Simulation summary

With PBEsol, we obtain for InHg₂KSe₄ (I222, no. 23) a harmonic mean of the directional hole effective masses of 1.197 m_e, a G_Hill of 9.21 GPa, a Young's modulus (Voigt–Reuss–Hill average) of 23.85 GPa, a VRH Poisson's ratio of 0.295 and a longitudinal sound speed in the polycrystalline material of 2.296 km/s.
Calculations on LuYO3 (P21/m) with r2SCAN yield a softest optical mode frequency at q = 0 (negative if unstable) of 106.7 1/cm, a relative permittivity ε_r (electronic contribution, averaged over directions) of 3.561 and a long-wavelength index of refraction (isotropic average) of 1.887.
Calculations on InTi₂C MAX phase (under uniaxial strain of -2.25% in the [0001] direction, other dimensions fixed) with HSE06 (remark: without LO-TO splitting) yield a highest phonon wavenumber at q = 0 (without LO–TO splitting) of 660 1/cm.
With MACE-MPA-0+D3(BJ) (machine-learned potential), we obtain for Ga₂In₂TeS₅ (Cm, no. 8) a G_Hill of 18.27 GPa, a Young's modulus (Voigt–Reuss–Hill average) of 46.55 GPa, a highest phonon frequency at q = 0 for the cell used in the calculation of 359.3 1/cm, an E_mix (ref. InGaS₃ and InGaTe₃, both Cmc21) of 26.76 meV atom⁻¹ and a VRH Poisson's ratio of 0.274.
Calculations on Cu₂SOH₂ (Pmn2₁, no. 31) with PBEsol (remark: doubtful) yield a static dielectric constant ε_0 of 6.8.
With MACE-MPA-0 (machine-learned potential), we obtain for HfSnO₃ (R3m, no. 160) an incompressibility of 125 GPa.
With r²SCAN+D3(BJ), we obtain for Y₂La₂O (P4/mmm, no. 123) a formation energy from the elements of -1.27 eV per atom.
With r2SCAN, we obtain for Al₂BNP₂ (Cm, no. 8) a V/N of 13.9 Å3/atom.
Calculations on rutile hafnium dioxide (at a pressure of 2.5 GPa) with HSE06 yield a softest optical mode frequency at q = 0 (negative if unstable) of 100.5 1/cm.
With r2SCAN, we obtain for Cs2Rb2Au2AsP (Pm) a harmonic mean of the directional hole effective masses of 1.469 m_e, a highest phonon frequency at q = 0 for the cell used in the calculation of 292.2 1/cm and an E_mix (ref. CsRbAuP and CsRbAuAs, both Ama2) of -0.171 meV atom⁻¹.
Calculations on Sc2TeS (R3m) (-2% biaxial strain in the (11-20) plane) with HSE06 (remark: doubtful: the average over energy may be far from the value at the Fermi level itself, and can even change the other way) yield an electronic density of states near the Fermi level (within about 0.2 eV) of 0.126 states/eV per atom.
With SevenNet-0 (machine-learned potential), we obtain for magnesium nitride (P6₃/mmc, no. 194) (-0.75% biaxial strain parallel to (0001)) a softest optical mode frequency at q = 0 (negative if unstable) of 124.5 1/cm.